Computed values

When the (10-10) face of Mg3Y3IrPt2 (#189) (6.3 Å thick) is calculated with DFT-LDA (remark: doubtful), the density of states within about 0.2 eV of the Fermi level is 0.686 states/eV per atom.
We ran WC on Mg2Rh3In (#123) and found that its density of states within about 0.4 eV of the Fermi level is 0.508 states/eV per atom.
We ran DFT (PBEsol) on Au3O4 (P21/c) and found that its formation energy is -0.08 eV/atom.
We ran HSE06 hybrid DFT on Hf substituting for Nb (next to 12 Co, 1 Nb and 3 W) in TaNb2WCo8 (P3m1) (1 in 6) and found that its density of states within about 0.4 eV of the Fermi level is 0.785 states/eV per atom.
We ran r2SCAN meta-GGA on Cu-site Au (Au_Cu) in stannite Cu2CdSnSe4 (#121) (on 1 of 10 sublattice sites) and found that its lattice constant a is 5.876 Å, its lattice constant c is 11.51 Å, its mean distance from the doped site to its 4 nearest neighbours is 2.602 Å and its change in volume per atom is 1.142 %.
When a (100) slab of LaRhPdSbAs (~9 Å thick, indexed on the ordered crystal's axes, outermost Rh replaced by Ni) is calculated with HSE03, the work function is 4.10 eV.
When a two-dimensional (2D) nanosheet of PVS4 (#12) (2 monolayers) is calculated with HSE12s, the net magnetic moment is 0.33 μB/atom.
We ran optB88-vdW on the (001) face of NbSi (#198) (5.0 Å thick) and found that its density of states within about 0.2 eV of the Fermi level is 0.762 states/eV per atom.
When the (100) surface of Ag2Sn3Se8 (C2/m) (12.5 Å film) is calculated with HISS (remark: doubtful: it includes the strain energy of another functional's geometry), the surface energy is -0.03 J/m2.
When Sb4AsTe7 (#164) is calculated with r2SCAN meta-GGA, the density of states within about 0.4 eV of the Fermi level is 0.368 states/eV per atom.
We ran DFT (PBEsol) on MgYPt2Si2 (P-3m1) and found that its volume is 17.1 Å³/atom.
We ran DFT-LDA on the (0001) face of Cs2TaBr6 (#164) (18.8 Å thick) (remark: doubtful: it includes the strain energy of another functional's geometry) and found that its surface energy is 0.08 J/m2.
When Hg3Zn3SeS3Te2 (Cm) is calculated with r2SCAN meta-GGA, the hole mass (harmonic mean over directions) is 0.145 m_e and the energy of mixing from Hg3Zn3Se4Te2 and Hg3Zn3S4Te2 in the Cm structure is -0.081 meV/atom.
When a neutral Se vacancy (V_Se) (site 5 of 5) in TaSn4Se10 (#164) (pure-element reservoirs, 45-atom supercell) is calculated with optB88-vdW (remark: doubtful: it includes the strain energy of another functional's geometry), the formation energy is 0.97 eV.
When the (110) face of Ti4MoCo3 (#123) (6.4 Å thick) is calculated with HSE12 (remark: doubtful: it includes the strain energy of another functional's geometry), the surface energy is 2.24 J/m2.
When Zr2TeSe (#38) is calculated with DFT-LDA, the volume is 21.1 Å³/atom.